Formula	Space group	Theory	Remark	SrMgZn$_2$F$_8$–SrMgZn$_2$H$_8$ mixing energy (Cmmm endmembers as reference) [meV per atom]
SrMgZn2HF7	Amm2	mBEEF	doubtful: it includes the strain energy of another functional's geometry	-6.276